compound & symmetry & method & average bond length from Pt to its 14 closest atoms [Å] \\
\hline
RuCoNiPt$_{2}$Al$_{5}$ & Amm2, orthorhombic & PBE & 2.775 \\